[rev-vdW-DF2] 1T-tin(IV) selenide, (10-10) plane strained biaxially by -0.75%: total energy per atom referenced to zero strain = 0.709 meV per atom, half-trace of the in-plane stress tensor (compression negative) = -0.545 GPa
[PBEsol] Zr5NiZn4 [P4/mmm], -0.8% biaxial strain in the (001) plane: total energy per atom referenced to zero strain = 0.454 meV per atom, half-trace of the in-plane stress tensor (compression negative) = -0.676 GPa
[SevenNet-0 (machine-learned potential)] Rb2TeO2F4 [I4/m], -0.75% uniaxial strain along [100]: total energy per atom referenced to zero strain = 0.046 meV per atom, uniaxial stress (+ tensile, − compressive) = -0.096 GPa
[PBEsol] Ba2Cu2AsSbF2 [P4mm], -2.4% biaxial strain in the (001) plane (remark: doubtful): total energy per atom referenced to zero strain = 5.985 meV per atom
[PET-OMat-S (machine-learned potential)] La4Al2O [I4/mmm], +3.6% [110]/[001] shear strain: total energy per atom referenced to zero strain = 1.203 meV per atom, shear component of the stress tensor = 0.332 GPa
[r2SCAN+D3(BJ)] ε-indium monoselenide, +1.2% uniaxial strain parallel to [11-20]: total energy per atom referenced to zero strain = 0.756 meV per atom, uniaxial stress (+ tensile, − compressive) = 0.690 GPa
[PET-MAD-S 1.6 (machine-learned potential)] delafossite ScCuO2 [R-3m], +4.5% biaxial strain in the (11-20) plane: total energy per atom referenced to zero strain = 50.10 meV per atom, half-trace of the in-plane stress tensor (compression negative) = 13.09 GPa
[r2SCAN+D3(BJ)] Sn2PtS3Se3 [P3m1], +1.6% biaxial strain in the (0001) plane, other dimensions held: total energy per atom referenced to zero strain = 6.295 meV per atom, half-trace of the in-plane stress tensor (compression negative) = 2.726 GPa
[PET-OMat-S+D3(BJ) (machine-learned potential)] high quartz (silicon dioxide), +0.8% uniaxial strain parallel to [0001]: total energy per atom referenced to zero strain = 0.306 meV per atom, uniaxial stress (+ tensile, − compressive) = 0.857 GPa
[MACE-MPA-0 (machine-learned potential)] W3MoGe2Si6 [Pm], +3% uniaxial strain along [010]: total energy per atom referenced to zero strain = 18.67 meV per atom, uniaxial stress (+ tensile, − compressive) = 13.98 GPa
[PBEsol] ordered Ga0.25Al0.75As [R3m], (0001) plane strained biaxially by -1%: total energy per atom referenced to zero strain = 2.378 meV per atom, half-trace of the in-plane stress tensor (compression negative) = -1.641 GPa
[LDA] h-boron nitride [P6_3/mmc], (0001) plane strained biaxially by -1.5%: total energy per atom referenced to zero strain = 15.69 meV per atom, half-trace of the in-plane stress tensor (compression negative) = -18.82 GPa